Calculations on Ba4SeTe3 (Pmmm, No. 47) with SevenNet-l3i5 (machine-learned potential) yield a cell volume per atom of 42.3 A^3/atom.